Task: estimate the HSE06 ΔSCF on r2SCAN+rVV10 geometries result for a surface Ga atom (bonded to 3 As, and to N of the adsorbate; 0.2 Å below the adsorbate-free surface's top heavy atom) beside intact adsorbed SiMe2(NMe2)2 on clean (110)-oriented GaAs surface (θ = 0.74 nm⁻²) (remark: its lab check passed, but had no case like this).
Answer: Ga 2p3/2 BE shift from the substrate signal 0.12 eV